Calculated properties

MgS (R3m) by DFT-r2SCAN -> S 3p electron count per atom (filled states) 5.5, mean energy of the filled sulfur 3p states measured from the valence band edge -1.32 eV
NaTiF5 (C2/c) by DFT-r2SCAN -> Ti 3d electron count per atom (filled states) 1.7, mean energy of the filled titanium 3d states measured from the valence band edge -2.80 eV, F 2p electron count per atom (filled states) 5.6, mean energy of the filled fluorine 2p states measured from the valence band edge -1.63 eV
RbCe<sub>2</sub>Br<sub>6</sub> (C2/c) by r²SCAN+U -> Br 4p electron count per atom (filled states) 5.4, mean energy of the filled bromine 4p states measured from the valence band edge -5.19 eV
YV2B6 (P6/mmm) by DFT-r2SCAN -> Y 4d electron count per atom (filled states) 2.3, DOS-weighted average of E − E<sub>F</sub> over occupied Y 4d states -4.45 eV, V 3d electron count per atom (filled states) 3.7, DOS-weighted average of E − E<sub>F</sub> over occupied V 3d states -2.47 eV, B 2p electron count per atom (filled states) 2.5, DOS-weighted average of E − E<sub>F</sub> over occupied B 2p states -4.79 eV
BiMgS2Br (C2/m) by DFT-r2SCAN -> Bi 6s electron count per atom (filled states) 1.9, mean energy of the filled bismuth 6s states measured from the valence band edge -9.65 eV, Bi 6p electron count per atom (filled states) 2.2, S 3p electron count per atom (filled states) 4.9, mean energy of the filled sulfur 3p states measured from the valence band edge -1.89 eV, Br 4p electron count per atom (filled states) 5.7
C5H8BF3N2 (P21/m) by r²SCAN+rVV10 -> N 2p electron count per atom (filled states) 3.0, mean energy of the filled nitrogen 2p states measured from the valence band edge -5.63 eV, F 2p electron count per atom (filled states) 5.6, mean energy of the filled fluorine 2p states measured from the valence band edge -4.45 eV
CsTlSeO3 (P-3m1) by DFT-r2SCAN -> Cs 5p electron count per atom (filled states) 5.9, mean energy of the filled cesium 5p states measured from the valence band edge -7.35 eV, Tl 6s electron count per atom (filled states) 1.9, mean energy of the filled thallium 6s states measured from the valence band edge -3.36 eV, Tl 6p electron count per atom (filled states) 0.6, mean energy of the filled thallium 6p states measured from the valence band edge -3.79 eV
Sr2Ca2Au3 (R-3m) by DFT-r2SCAN -> Au 5d electron count per atom (filled states) 9.9, DOS-weighted average of E − E<sub>F</sub> over occupied Au 5d states -4.77 eV
MnPd<sub>3</sub>Ga<sub>2</sub> (P2/m) by DFT-r2SCAN -> Ga 4p electron count per atom (filled states) 2.3, DOS-weighted average of E − E<sub>F</sub> over occupied Ga 4p states -4.07 eV
Li<sub>2</sub>SnGeBr<sub>6</sub> (R3) by r²SCAN+rVV10 -> Br 4p electron count per atom (filled states) 5.4, mean energy of the filled bromine 4p states measured from the valence band edge -2.17 eV
KPuSn<sub>2</sub>F<sub>8</sub> (P-1) by r²SCAN+U -> Sn 5s electron count per atom (filled states) 1.7, mean energy of the filled tin 5s states measured from the valence band edge -4.57 eV, Sn 5p electron count per atom (filled states) 0.8, mean energy of the filled tin 5p states measured from the valence band edge -4.96 eV, F 2p electron count per atom (filled states) 5.6, mean energy of the filled fluorine 2p states measured from the valence band edge -5.21 eV
C<sub>24</sub>H<sub>22</sub>Br<sub>6</sub>N<sub>4</sub>O<sub>2</sub>Pt (P-1) by r²SCAN+rVV10 -> N 2p electron count per atom (filled states) 3.5, mean energy of the filled nitrogen 2p states measured from the valence band edge -5.35 eV, H 1s electron count per atom (filled states) 0.6, mean energy of the filled hydrogen 1s states measured from the valence band edge -6.07 eV, Pt 5d electron count per atom (filled states) 8.2, mean energy of the filled platinum 5d states measured from the valence band edge -3.04 eV
CoCr<sub>2</sub>Te<sub>4</sub> (C2/m) by DFT-r2SCAN -> Co 3d electron count per atom (filled states) 7.9, DOS-weighted average of E − E<sub>F</sub> over occupied Co 3d states -1.65 eV, Cr 3d electron count per atom (filled states) 4.9, DOS-weighted average of E − E<sub>F</sub> over occupied Cr 3d states -2.17 eV, Te 5s electron count per atom (filled states) 1.8, DOS-weighted average of E − E<sub>F</sub> over occupied Te 5s states -11.48 eV
Zr<sub>2</sub>PdGa<sub>8</sub> (P4/mmm) by DFT-r2SCAN -> Zr 4d electron count per atom (filled states) 3.3, DOS-weighted average of E − E<sub>F</sub> over occupied Zr 4d states -2.99 eV, Pd 4d electron count per atom (filled states) 9.2, DOS-weighted average of E − E<sub>F</sub> over occupied Pd 4d states -4.80 eV, Ga 4s electron count per atom (filled states) 1.1, DOS-weighted average of E − E<sub>F</sub> over occupied Ga 4s states -6.98 eV
Hf<sub>4</sub>NbN<sub>5</sub> (I4/m) by DFT-r2SCAN -> Hf 5d electron count per atom (filled states) 2.3, DOS-weighted average of E − E<sub>F</sub> over occupied Hf 5d states -5.03 eV, Nb 4d electron count per atom (filled states) 3.7, DOS-weighted average of E − E<sub>F</sub> over occupied Nb 4d states -3.53 eV, N 2p electron count per atom (filled states) 4.1, DOS-weighted average of E − E<sub>F</sub> over occupied N 2p states -5.96 eV
Mg<sub>5</sub>Ru (C2/m) by DFT-r2SCAN -> Ru 4d electron count per atom (filled states) 8.2, DOS-weighted average of E − E<sub>F</sub> over occupied Ru 4d states -1.43 eV